Computed values

crystal & system & theory & remark & result \\
\hline
Lu-doped tetragonal (P42/nmc) Hf$_{0.5}$Zr$_{0.5}$O$_2$ with Lu on 12.5% of cation sites and compensating vacancies on 3.12% of O sites & 0 GPa, Hf$_{14}$Zr$_{14}$Lu$_4$O$_{62}$ quasirandom supercell, single configuration & GGA-PBEsol & not checked against measurements & minimum pseudocubic lattice parameter 5.089 Å; intermediate pseudo-cubic cell parameter 5.103 Å; longest edge of the pseudocubic cell 5.111 Å \\
short-circuited WSi$_2$(110)/ZrO$_2$(001)/WSi$_2$(110) capacitor with a ferroelectric Pca2_1 film & 8 cation planes thick, tetragonal WSi2 strained to fit the film, abrupt single-domain model, polarization counted from cubic fluorite & r2SCAN+rVV10 & not checked against measurements & minimum principal strain of the electrode matched to the film (tensile positive) -7.2 %; major principal strain imposed on the electrode to fit the film (positive in tension) -2.4 % \\